According to GGA-PBEsol, the point defect Co(Fe) (site 2 of 3) in NiFe (C2, monoclinic) (5.56% Co-doped) has a lattice parameter a of 4.302 Å, a b-axis lattice constant of 7.495 Å, a length of lattice vector c of 4.294 Å, an average distance from the dopant site to its 12 nearest neighbors of 2.474 Å and a per-atom volume change ΔV/V0 of -0.025 %. According to GGA-PBE, the (11-20) ZrRuN2 surface (R-3m, rhombohedral) (d_slab = 5.0 Å) has an E_surf of 2.8 J m⁻². According to r2SCAN meta-GGA, the (110) RuIrCo3 surface (I4mm, tetragonal) (d_slab = 5.5 Å) (remark: doubtful: it includes the strain energy of another functional's geometry) has an E_surf of 2.7 J m⁻². At the GGA-PBEsol level, Hf2S (P63/mmc) shows a N(E) within ~0.4 eV of EF of 0.433 states/eV per atom. According to GW (G₀W₀@LDA), CsSrI3 (P1) has a computed Eg of 5.4 eV. According to PBE+D3(BJ), a sheet of CuGaI4 (C2/m) (2 layers) has a work function of 5.0 eV. According to HSE06 hybrid DFT, a two-dimensional (2D) nanosheet of ordered GaSe0.5S0.5 (remark: doubtful) has an E_vac − E_CBM of 3.3 eV. At the GGA-PBEsol level, Ge substituting for Si in Fe3Si (Fm-3m) (1 in 8) shows a substitutional energy of 0.9 eV.